{"formula": "LuRh2Y", "sg": "#225", "case": "wavelength: 633, thickness: 10", "xc": "r2SCAN meta-GGA", "least plasma energy over polarisations [eV]": 4.88, "ratio of the second-greatest to the greatest of the three principal plasma energies": 1, "reflectance at 633 nm [%]": 57, "plasmonic quality −ε1/ε2 at 633 nm": 0.60, "lightness L*": 75, "redness a*": 0.00}
{"formula": "Zn8BN", "sg": "P3m1", "case": "wavelength: 532, thickness: 10", "xc": "DFT (PBEsol)", "least plasma energy over polarisations [eV]": 0.98, "ratio of the second-greatest to the greatest of the three principal plasma energies": 1, "width of the clear window above the lowest plasmon [eV]": 0.00, "reflectance at 532 nm [%]": 76, "plasmonic quality −ε1/ε2 at 532 nm": 0.55, "lightness L*": 89}
{"formula": "TiNb8C8", "sg": "P-31m", "case": "wavelength: 633, thickness: 10", "xc": "DFT (PBEsol)", "least plasma energy over polarisations [eV]": 2.70, "ratio of the second-greatest to the greatest of the three principal plasma energies": 0.82, "reflectance at 633 nm [%]": 60, "plasmonic quality −ε1/ε2 at 633 nm": 0.26, "lightness L*": 78, "redness a*": 2}
{"formula": "Al2Pt2Th", "sg": "#139", "case": "wavelength: 633, thickness: 10", "xc": "DFT (PBE)", "least plasma energy over polarisations [eV]": 4.11, "reflectance at 633 nm [%]": 56, "plasmonic quality −ε1/ε2 at 633 nm": 0.41, "lightness L*": 74, "redness a*": 7, "yellowness b*": 4}